- FeCoPd4Ni10 [C2/m]: HSE net magnetic moment μ 0.9 Bohr magnetons per atom
- cubic FeGaMn2 [Fm-3m, no. 225], neutral vacancy on the gallium sublattice (V_Ga), relative to the pure elements, supercell of 32 atoms: mBEEF (remark: doubtful: it includes the strain energy of another functional's geometry) formation energy E_f 2.8 eV
- monoclinic Co7CuNb3Ti [Cm, no. 8], neutral vacancy on the cobalt sublattice (V_Co) (next to 6 Co), relative to the pure elements, supercell of 36 atoms: r²SCAN+rVV10 (remark: doubtful: the cells may be in different spin or electronic states, so their differences needn't come from the stated change) formation energy E_f -0.1 eV
- triclinic As4HfNi3PdTiZr [P1, no. 1], neutral arsenic self-interstitial (As_i), periodic cell with 33 atoms: r²SCAN displacement d_max of the most displaced host atom 0.518 Å
- monoclinic Ni2TaTe3 [P21/m, no. 11]: r²SCAN+D3(BJ) E_form -0.4 eV per atom
- (100)-oriented tetragonal AmClO surface [P4/nmm, no. 129], 3.9 Å thin film: HSEsol IP 6.2 eV
- Ca3STe2 [P63/mmc], (10-10) surface, 3.7 Å film: sX-LDA IP 4.1 eV
- (110)-oriented tetragonal InLa3Mg2 surface [P4/mmm, no. 123], 13.8 Å thin film: HSE (remark: doubtful: it includes the strain energy of another functional's geometry) γ_surf 0.8 J/m2
- (100)-oriented orthorhombic BiNi surface [Cmcm, no. 63], 3.7 Å thin film: HSE workfunction 4.4 eV
- orthorhombic MgP2 [Cmce, no. 64], substitutional tin impurity at the phosphorus site (Sn_P) (4-fold site), substitution level 1/24: HSE (remark: doubtful: it includes the strain energy of another functional's geometry) ΔE_sub 2.0 eV
- (100)-oriented orthorhombic Cd3Mg2S3Se2 surface [Imm2, no. 44], 8.3 Å thin film: HSE average nearest-neighbour interatomic distance 2.480 Å, vertical distance between the film's topmost and bottommost nuclei 7.026 Å, minimum nearest-neighbour distance 2.390 Å
- (10-10)-oriented trigonal Se3Sn2Sr surface [P-3m1, no. 164], 7.4 Å thin film: HSEsol calculated direct band gap 0.849 eV
- (11-20)-oriented trigonal As2Cd2Ra surface [P-3m1, no. 164], 9.1 Å thin film: HSE IP 4.0 eV
- B20 GeRu [P213, no. 198], substitutional indium impurity at the ruthenium site (In_Ru), substitution level 1/16: r²SCAN a 4.887 Å, average bond length at the dopant site (13 nearest neighbors) 2.856 Å, relative variation of the volume per atom 1.882 %
- (110)-oriented tetragonal Al4Mn surface [I4/m, no. 87], 8.8 Å thin film: GGA-PBEsol γ_surf 1.6 J/m2
- trigonal Mo2NbSe2Te4 [P3m1, no. 156], neutral vacancy on the tellurium sublattice (V_Te) (site 3 of 4), relative to the pure elements, supercell of 36 atoms: PET-OMat-S (machine-learned potential) (remark: doubtful: it includes the strain energy of another functional's geometry) formation energy E_f 2.7 eV
- (110)-oriented cubic HfIr2Mn surface [Fm-3m, no. 225], 8.9 Å thin film: GGA-PBEsol DOS within ~0.2 eV of EF 0.642 states/eV per atom, spin polarization near EF 27.03 %, maximum site-projected spin moment 3.769 μB
- B-Nb2O5, substitutional yttrium impurity at the niobium site (Y_Nb), substitution level 1/8: HSE (remark: doubtful: it includes the strain energy of another functional's geometry) ΔE_sub 3.7 eV
- LiMgInO3 [Imm2], (010) surface, 6.4 Å film: HSE IP 6.2 eV
- MgB2F8 [C2/m], sheet, 1 layer: HSE06+D3 IP 12.5 eV
- tetragonal CaMgSn6 [P4/mmm, no. 123], neutral vacancy on the calcium sublattice (V_Ca), relative to the pure elements, supercell of 32 atoms: r²SCAN formation energy E_f 1.9 eV
- PdAuIn2 [Fm-3m], (110) surface, 11.7 Å film: GGA-PBEsol calculated band gap Eg 0.0 eV
- As2O3, Si substituting for As (site 2 of 2) in a sheet, 1 in 8: HSE (remark: doubtful) IP 5.6 eV
- Li2SiO3 [Cmc21]: r²SCAN E_form -2.8 eV per atom [observed: formation enthalpy = -1649.5 kJ/mol (single crystal, 298.15 K)]
- Ta2V2CN3 [P3m1], neutral C-on-N antisite (site 1 of 3), 32-atom cell, from the pure elements: r²SCAN formation energy E_f 1.7 eV
- cubic InSSc3 [Pm-3m, no. 221], neutral vacancy on the scandium sublattice (V_Sc), periodic cell with 40 atoms: r²SCAN mean radial shift ⟨Δr⟩ of the defect's first neighbours (negative if inward) -0.264 Å, displacement d_max of the most displaced host atom 0.264 Å
- monoclinic GaIn6N8Sc [Pm, no. 6], neutral indium self-interstitial (In_i), periodic cell with 32 atoms: r²SCAN calculated occupied-unoccupied gap 0.000 eV
- Sr4P2ClBr [P2/m], Ag substituting for Sr (next to 1 Br, 2 Cl and 3 P), 1 in 16: BLYP net μ_spin per cell 0.982 μB, maximum site-projected spin moment 0.188 μB
- (001)-oriented orthorhombic B3FeMn surface [Cmcm, no. 63], 7.4 Å thin film: HSE calculated band gap Eg 0.0 eV
- orthorhombic GaTi3Zn2 [Cmmm, no. 65]: LDA (remark: doubtful: it includes the strain energy of another functional's geometry) E_form -0.4 eV per atom
- CsZnAs [P-6m2], (11-20) surface, 6.3 Å film: vdW-DF3-opt1 (remark: doubtful: it includes the strain energy of another functional's geometry) γ_surf 0.4 J/m2
- cubic Cr4MoNb [F-43m, no. 216], substitutional rhenium impurity at the molybdenum site (Re_Mo), substitution level 1/4: HSE (remark: doubtful: it includes the strain energy of another functional's geometry) ΔE_sub -0.3 eV